Computed values

## Ca5MnO6 (calcium manganese oxide) in C2/m, #12
r²SCAN+U results
nearest neighbours (Mn–O): 2.32 Å
nearest neighbours (Ca–O): 2.35 Å

## TlFeOsO6 in P312
r²SCAN+U results
nearest neighbours (Os–O): 1.91 Å
nearest neighbours (Fe–O): 2.00 Å
nearest neighbours (Tl–O): 2.31 Å

## C10H10F2O4S2 in P-1, #2
r²SCAN+rVV10 results
nearest neighbours (C–H): 1.08 Å
nearest neighbours (C–F): 1.34 Å
nearest neighbours (C–C): 1.38 Å
nearest neighbours (O–S): 1.44 Å

## CaFe2(PO4)2(OH) in Pbam, #55
r²SCAN+U results
nearest neighbours (H–O): 0.98 Å
nearest neighbours (P–O): 1.50 Å
nearest neighbours (Fe–O): 1.93 Å
nearest neighbours (Ca–O): 2.33 Å

## Ba4GaNb3O12 (barium gallium niobium oxide) in Im-3m, #229
r²SCAN results
nearest neighbours (Nb–O): 2.03 Å
nearest neighbours (Ga–O): 2.04 Å
nearest neighbours (Ba–O): 2.88 Å

## LaAg2In3 in C2/m
r²SCAN results
nearest neighbours (Ag–Ag): 2.79 Å
nearest neighbours (Ag–In): 2.81 Å
nearest neighbours (In–In): 2.82 Å
nearest neighbours (La–In): 3.28 Å

## EuTiO3Br in C2/m, #12
r²SCAN results
nearest neighbours (Ti–O): 1.85 Å
nearest neighbours (Eu–O): 2.21 Å
nearest neighbours (Eu–Br): 3.05 Å

## RuZn6 in Fm-3m
r²SCAN results
nearest neighbours (Ru–Zn): 2.64 Å
nearest neighbours (Zn–Zn): 2.64 Å